A Se-for-Br substitution (SeBr) in Ag₂HgBr₄ (space group I4̄2m, tetragonal) (1 in every 20 substituted) was studied in DD-RSH-CAM, where its computed gap between filled and empty levels equals 2.208 eV, its net spin moment of the cell equals 1 μB and its largest spin moment on one atom equals 0.512 μB. Within r²SCAN, Ca₅Ga₂N₄ (space group P2₁/c, monoclinic) is found to have a computed gap between filled and empty levels of 0.000 eV. Within TPSSh, V substituting for Sb in chalcostibite CuSbS2 (space group Pnma) (1 in 8) is found to have a computed gap between filled and empty levels of 0.868 eV, a net spin moment of the cell of 2 μB and a largest spin moment on one atom of 1.927 μB. NbTe4 (space group C2/c) was studied in vdW-DF3-opt1, where its computed gap between filled and empty levels equals 0.000 eV. Ga2Al4N3P3 (space group P3m1) was studied in mBEEF, where its computed gap between filled and empty levels equals 0.000 eV. Within HSE06, a neutral Ga vacancy (VGa) (site 1 of 3) in In₄Ga₃AlAs₈ (space group Pm, monoclinic) (32-atom supercell) is found to have a computed gap between filled and empty levels of 0.000 eV. Within PBEsol, Pb substituting for In (site 2 of 2) in YSc2In3Te6 (space group C2/m) (1 in 9) is found to have a computed gap between filled and empty levels of 0.000 eV. A Cl-for-Ru substitution in C54 RuAl2 (substitution level 1/8) was studied in r²SCAN+D3(BJ) (remark: doubtful: the moment doesn't fit the electron count, so bands are partly filled on this k-mesh), where its computed gap between filled and empty levels equals 0.000 eV.